Simulation summary

compound & system & method & remark & piezoelectric tensor component e33 at fixed internal coordinates [C/m²] & internal-strain contribution to the piezoelectric constant e33 [C/m²] \\
\hline
polar orthorhombic (Pca21) ZrO2 with V on 6.25% of the cation sites and N on 3.12% of the anion sites & stress-free, one quasi-random Zr30V2O62N2 cell, single domain, axis 1 the long one and 3 along the polarization as counted from fluorite & r2SCAN+rVV10 & functionals disagree widely & 0.67 & -2.43 \\